DFT results

CaF5V [C2/c] by HISS → theoretical maximum bandgap in the neighbourhood of the Fermi energy 5.047 eV, theoretical E_gap (HOMO-LUMO) 5.047 eV, maximum site-projected spin moment 1.640 μ_B
F6LiRbRu [P312], (11-20)-oriented surface, slab thickness = 10.6 Å by DFT (PBEsol) → surface energy 0.71 J m-2
KNa2YCl6 [R-3] by DFT (PBEsol) → elastic stiffness constant C44 10.32 GPa, highest zone-center phonon frequency of the computed cell 266.0 cm⁻¹, mixing energy relative to K3YCl6 and Na3YCl6 in the R-3 structure 6.112 meV/atom, Poisson's ratio νH in the Hill approximation 0.314, longitudinal acoustic velocity (polycrystalline average) 3.706 km s⁻¹, isotropic aggregate VS 1.928 km s⁻¹
BaMnO6Pt [P312], neutral vacancy on the Ba sublattice, 54-atom supercell by SCAN+rVV10 → theoretical E_gap (HOMO-LUMO) 0.000 eV